Zr4CuC2N (R-3m), neutral C vacancy, 32-atom cell, from the pure elements / HSE06 (remark: doubtful: it includes the strain energy of another functional's geometry) / defect formation energy: 2.27 eV
Li3IrO4 (P-1), neutral missing oxygen atom (next to 1 Ir and 5 Li), 32-atom supercell, referenced to the pure elements / HSE06 (remark: doubtful: it includes the strain energy of another functional's geometry) / defect formation energy: 3.15 eV
CaRh2Al2 (P4/nmm), neutral missing rhodium atom (5-fold site), 30-atom supercell, referenced to the pure elements / r²SCAN / defect formation energy: 2.18 eV
HfTi4MoN6 (C2/m), neutral missing nitrogen atom (next to 2 Hf and 4 Ti), 36-atom supercell, referenced to the pure elements / r²SCAN / defect formation energy: 3.18 eV
MgPb2SSe2 (P3m1), neutral Mg vacancy, 24-atom cell, from the pure elements / HSE06 (remark: doubtful: it includes the strain energy of another functional's geometry) / defect formation energy: 3.82 eV
Ti4Nb3 (P21/m), neutral titanium on the niobium site (site 2 of 3), 28-atom supercell, Nb-rich conditions / HSE06 (remark: doubtful: it includes the strain energy of another functional's geometry) / defect formation energy: -0.02 eV
Ba8Au5Ag (I-4), neutral silver on the gold site (site 1 of 2), 28-atom supercell, referenced to the pure elements / HSE06 (remark: doubtful: it includes the strain energy of another functional's geometry) / defect formation energy: 1.03 eV
ordered MgS0.25Te0.75 (Pmm2), neutral tellurium on the sulfur site, 32-atom supercell, referenced to the pure elements / r²SCAN / defect formation energy: 1.05 eV
AgNi2IO6 (R3), neutral nickel on the silver site, 40-atom supercell, referenced to the pure elements / MS0 (remark: doubtful: it includes the strain energy of another functional's geometry) / defect formation energy: -2.50 eV
K2Mo3As3 (P-6m2), neutral H interstitial, 32-atom cell, from the pure elements / rev-vdW-DF2 (remark: doubtful: it includes the strain energy of another functional's geometry) / defect formation energy: -0.55 eV
CaMg4Ir (Pmma), neutral missing iridium atom, 24-atom supercell, referenced to the pure elements / mBEEF (remark: doubtful: it includes the strain energy of another functional's geometry) / defect formation energy: 1.79 eV
Au5Ag2Cu (C2/m), neutral native copper interstitial, 32-atom supercell, referenced to the pure elements / HSE06 (remark: doubtful: it includes the strain energy of another functional's geometry) / defect formation energy: 1.96 eV
Sc5Ir3 (P63/mcm), neutral missing scandium atom (3-fold site), 32-atom supercell, Sc-rich conditions / MACE-MPA-0 (machine-learned potential) / defect formation energy: 3.06 eV
Y5ZrSb6 (C2/m), neutral Sb vacancy (site 2 of 2), 36-atom cell, from the pure elements / PET-OMAD-S (machine-learned potential) / defect formation energy: 3.30 eV
MgMn2Cl6 (C2/m), neutral copper interstitial, 36-atom supercell, referenced to the pure elements / rVV10 (remark: not the ground state) / defect formation energy: 2.06 eV
Y8PtSe3S4 (R-3m), neutral hydrogen interstitial, 32-atom supercell, referenced to the pure elements / r2SCAN+SOC (remark: doubtful: it includes the strain energy of another functional's geometry) / defect formation energy: -0.24 eV
ordered Sn0.25Ge0.75Se0.875Te0.125 (Pm), neutral germanium on the tin site (site 1 of 2), 32-atom supercell, referenced to the pure elements / LDA (remark: doubtful: it includes the strain energy of another functional's geometry) / defect formation energy: 0.49 eV
Ag6Cu5Al (Amm2), neutral missing copper atom (next to 4 Ag, 2 Al and 6 Cu), 36-atom supercell, referenced to the pure elements / r²SCAN / defect formation energy: 0.77 eV
Ti6Sn2O (P-3m1), neutral Ti vacancy, 27-atom cell, from the pure elements / r²SCAN / defect formation energy: 1.48 eV
ikunolite (Bi4S3), neutral missing bismuth atom (6-fold site), 28-atom supercell, Bi-rich conditions / LDA (remark: doubtful: it includes the strain energy of another functional's geometry) / defect formation energy: 1.52 eV
ordered Cs0.5Li0.5CuBr2 (I222), neutral native cesium interstitial, 32-atom supercell, referenced to the pure elements / SevenNet-l3i5+D3(BJ) (machine-learned potential) / defect formation energy: -1.97 eV
SnSi3C (C2/m), neutral Si vacancy (next to 1 C), 30-atom cell, from the pure elements / PET-OMat-S (machine-learned potential) / defect formation energy: -0.79 eV
V2TiMoS8 (Pmm2), neutral molybdenum on the vanadium site (site 1 of 2), 24-atom supercell, referenced to the pure elements / LDA (remark: doubtful: it includes the strain energy of another functional's geometry) / defect formation energy: 0.22 eV
CoNi6Sb (P4/mmm), neutral missing nickel atom (next to 8 Ni and 4 Sb), 32-atom supercell, referenced to the pure elements / PET-OMat-S (machine-learned potential) / defect formation energy: 0.26 eV
Zr8Ge2C3N3 (P-3m1), neutral Ge vacancy, 48-atom cell, from the pure elements / HSE06 (remark: doubtful: it includes the strain energy of another functional's geometry) / defect formation energy: 2.35 eV
CoNiCuSi (F-43m), neutral nickel on the cobalt site, 32-atom supercell, referenced to the pure elements / r²SCAN / defect formation energy: -0.40 eV
HfAuAl (F-43m), neutral native hafnium interstitial, 48-atom supercell, referenced to the pure elements / r²SCAN (remark: doubtful) / defect formation energy: 2.18 eV
Ti9ZnIn2 (P4/mmm), neutral Zn-on-Ti antisite (site 2 of 4), 24-atom cell, from the pure elements / SOGGA (remark: doubtful: it includes the strain energy of another functional's geometry) / defect formation energy: 0.21 eV
SrPdP (P-6m2), neutral missing strontium atom, 24-atom supercell, referenced to the pure elements / SCAN+rVV10 (remark: doubtful: it includes the strain energy of another functional's geometry) / defect formation energy: 4.53 eV
Na3AlF6 (P21/c), neutral F vacancy (site 3 of 3), 40-atom cell, from the pure elements / PBEsol / defect formation energy: 6.62 eV
Ca3Ga2Ge2 (Immm), neutral missing germanium atom, 35-atom supercell, referenced to the pure elements / PBEsol / defect formation energy: 2.25 eV
ordered CdSn0.5Ge0.5As2 (I-42m), neutral copper interstitial, 32-atom supercell, referenced to the pure elements / PET-OMat-S (machine-learned potential) / defect formation energy: 0.65 eV